Simulation summary

crystal & space group & system & experimental value & method & remark & electron effective mass m* [m_0] \\
\hline
Rb2Na2Pb4SbAs3 & Cm, No. 8 & -1% biaxial strain in the (001) plane & - & r2SCAN & doubtful & 0.25 \\
zircon-type yttrium orthovanadate & - & -1% biaxial strain in the (100) plane & - & HSE06 & - & 1.07 \\
indium oxide & Cmc21, No. 36 & +3% biaxial strain in the (001) plane, other dimensions held & unstrained In2O3 (Ia-3): electron mass 0.3 m_e (density-of-states) & HSE06 & - & 0.28 \\
ordered Zr0.75Hf0.25O2 & Pmm2, No. 25 & +4.5% shear strain between [100] and [010] & - & r2SCAN & - & 0.84 \\
MgCd3TeSe3 & Cm, No. 8 & - & - & PBEsol & - & 0.09 \\
C4H5N3O2 & P1, No. 1 & - & - & HSE06+D3 & doubtful & 2.65 \\
C4H9N7 & P21/m, No. 11 & at 8 GPa & - & r2SCAN+D3(BJ) & - & 2.27 \\
C20Br14N4 & P-1, No. 2 & at 3 GPa & - & rVV10 & - & 1.45 \\
ThRhP & F-43m, No. 216 & - & - & PBEsol & - & 0.29 \\
MgZn5S4Se2 & P3m1, No. 156 & at 4 GPa & - & r2SCAN & - & 0.20 \\
CsSn2Br5 & I4/mcm & - & - & r2SCAN & doubtful & 0.41 \\
tetragonal YNbO4 & I41/a & +2% biaxial strain in the (001) plane & - & r2SCAN & - & 2.20 \\
33R-SiC & R3m & at 8 GPa & SiC (phase not stated) at ambient pressure: electron mass 0.6 m_e & r2SCAN & - & 0.46 \\
Cd2HgMgTe4 & Cm, No. 8 & - & - & GLLB-SC & - & 0.08 \\
Mg4Zn2Se5Te & P3m1, No. 156 & - & - & r2SCAN & - & 0.19 \\
CsIn4I5 & R-3m, No. 166 & - & - & r2SCAN & - & 0.41 \\